Compound & Symmetry & Case & Method & Result & experiment \\
\hline
Ga4SnAs2S & I-42m & (110) surface & r²SCAN+rVV10 & surface energy 0.7 J/m2 & - \\
diindium pentatelluride(I) & Cc, monoclinic & - & HSE06 & calculated band gap 1.3 eV & - \\
Cd2ZnTe2Se & Cmc21 & - & Slack's formula on r²SCAN+rVV10's elastic constants & lattice thermal conductivity at 300 K by Slack's formula 0.9 W/(m K) & - \\
ZnMnF6 & R-3, rhombohedral & - & r²SCAN+U & net moment 0.4 μB/atom & saturation moment per atom = 0.359 μB (LiSbF6 type, 4.2 K, magnetization vs 1/H) \\
Nb13W3 & Amm2, orthorhombic & - & r2SCAN & density 10.41 g/cm³; energy above competing phases 11 meV/atom; cohesive energy 6.73 eV/atom; states at Fermi level 1.18 per eV per atom & - \\
Zn2V4O9 (001) & C2/c, monoclinic & - & r²SCAN+U+rVV10 & surface energy 0.9 J/m2 & - \\
wurtzite cadmium selenide & - & - & r²SCAN+rVV10 & density 5.59 g/cm³; energy above competing phases -376 meV/atom; cohesive energy 2.74 eV/atom & density = 5.74 g/cm³ (300 K), cohesive energy = 484 kJ/mol (heats of formation) \\
Mg3ZnS4 & P-43m & - & r²SCAN+rVV10 & shear modulus 23 GPa; Young's modulus 62 GPa & - \\
KNbN2 & Pbca, orthorhombic & - & r2SCAN & density 3.68 g/cm³; energy above competing phases -237 meV/atom; cohesive energy 5.22 eV/atom & - \\
Y6Mg5Sn & Cmmm, orthorhombic & - & r2SCAN & bulk modulus 48 GPa & - \\
Ti8O13 (11-23) & R-3, rhombohedral & - & r2SCAN & surface energy 0.8 J/m2 & - \\
Zr4CuP & P4/mcc, tetragonal & compare: mixture & PBEsol against the same mixture relaxed again & energy in PBEsol above the mixture of its competing phases 61 meV per atom & - \\
Sr3Ag4Si4 & Immm, orthorhombic & neutral Sr monovacancy (V_Sr), in the strontium-rich limit & r2SCAN & defect formation energy 3.6 eV & - \\
BaMgPF & P4/nmm, tetragonal & - & r2SCAN & energy of formation -2.3 eV/atom & - \\
CsGaP & Immm, orthorhombic & - & r²SCAN+rVV10 & bulk modulus 25 GPa & - \\
Mo3N2 & R-3m, rhombohedral & - & r²SCAN+rVV10 & bulk modulus 346 GPa & - \\